Computed values

SnHfS₄ [P2/m] was studied in HSE06, where its calculated band gap equals 0.8 eV.

ZnHg₂Cd₂Se₃S₂ [Cm] ((100) biaxial strain, ε = -1%) was studied in evGW0@r2SCAN, where its calculated band gap equals 0.9 eV.

NiRu₃W₂ [Cm] ((100) biaxial strain, ε = +1.2%) was studied in PBEsol, where its calculated band gap equals 0.0 eV.

Within HSE06, YIrGe2 [Cmcm] (at 3 GPa) is found to have a calculated band gap of 0.0 eV.

Within HSE06, YGe₃ [Cmcm] ((100) biaxial strain, ε = -1%) is found to have a calculated band gap of 0.0 eV.

Within r2SCAN+D3(BJ), Sn₃Hf₂S₁₀ [C2/m] is found to have a calculated band gap of 0.7 eV.

NbTaK₂O₆ [Fm3̄m] was studied in GW (G0W0 from r2SCAN), where its calculated band gap equals 3.0 eV. In the lab, KTa0.5Nb0.5O3 (alloy) shows a band gap of 3.6 eV.

Within r2SCAN, CdBa₃O₄ [Amm2] (fixed Ba₃PbO₄ cell) is found to have a calculated band gap of 0.7 eV.

Au₅Ta [P4/mmm] (ε_[100] = +0.75%, uniaxial) was studied in LDA, where its calculated band gap equals 0.0 eV.

Within HSE06, Al₂Mg₃S₅Se [R3] is found to have a calculated band gap of 3.8 eV.

GeS₂ [I4̄2d] ((100) biaxial strain, ε = +2%) was studied in MS0, where its calculated band gap equals 3.3 eV. Experimentally, unstrained GeS2 (amorphous) has an optical gap of 3.15 eV.

Within r2SCAN+rVV10, Au₅Ru₄ [I4/mmm] is found to have a calculated band gap of 0.0 eV.

Within HSE06, ZnS [P3m1] ((112̄0) biaxial strain, ε = -1.6%) is found to have a calculated band gap of 3.4 eV. In the lab, unstrained ZnS (sphalerite, F-43m) shows a band gap of 3.54 eV (298 K).

AgCuRb₄P₂ [C2/m] (C2/m ordering, 33% unlike pairs) was studied in HSE06, where its calculated band gap equals 1.8 eV.

NbTaLa₂O₈ [C2] ((100) biaxial strain, ε = +1.6%) was studied in PBE0, where its calculated band gap equals 6.3 eV.

Within r2SCAN, Mg₂Sn₂SSe₃ [P3m1] (fixed Pb₂Mg₂SSe₃ cell) is found to have a calculated band gap of 1.0 eV.

Within r2SCAN, YPt2Sn2 [I4/mmm] is found to have a calculated band gap of 0.0 eV.

Within PBEsol, HfMo3Se2Te6 [P3m1] (-1.2% uniaxial strain along [0001]) is found to have a calculated band gap of 0.0 eV.

L12 Pd3Sn [Pm-3m] (+3% biaxial strain in the (111) plane, other dimensions held) was studied in PBEsol, where its calculated band gap equals 0.0 eV.

Within PBEsol, Zn₅SeTe₄ [Cm] is found to have a calculated band gap of 1.1 eV.

Ba2LaRuO6 [R-3] (+1.6% uniaxial strain along [1-100]) was studied in HSE06 (remark: doubtful: the cells may differ in a second way, such as a distortion that only some of them made, so their differences needn't come from the stated change), where its calculated band gap equals 2.2 eV.

Within r2SCAN, CuLiNaF₆ [P3̄1m] is found to have a calculated band gap of 0.0 eV.

Within B3PW91, Zn₂CdMg₂Se₅ [I4̄m2] is found to have a calculated band gap of 2.9 eV.

Lu6Zn4CdSi [Cmmm] (on the lattice of Sc6Zn4CdSi) was studied in HSE06, where its calculated band gap equals 0.0 eV.

Within HSE06, Ga₂SiO₅ [Pnma] (under 3 GPa) is found to have a calculated band gap of 5.6 eV.

Within HSE03, H₆NiO₃F₃ [R3m] is found to have a calculated band gap of 0.0 eV.

TaSb₂BiO₁₀ [Cm] (under 8 GPa) was studied in PBEsol, where its calculated band gap equals 0.4 eV.

Hf₃Te₂ [I4/mmm] was studied in HSE12, where its calculated band gap equals 0.0 eV.

PdPt₄MgSb [P4/mmm] (+1.5% (001) biaxial strain, out-of-plane dimension fixed) was studied in r2SCAN, where its calculated band gap equals 0.0 eV.

GaAlSe2 [I4/mcm] was studied in MN12-SX, where its calculated band gap equals 1.2 eV.

Within PBEsol+SOC, Pb2MgNSb [P4/mmm] is found to have a calculated band gap of 0.0 eV.

Sr2ScAuO6 [Fm-3m] (at 9 GPa) was studied in PBEsol, where its calculated band gap equals 1.8 eV.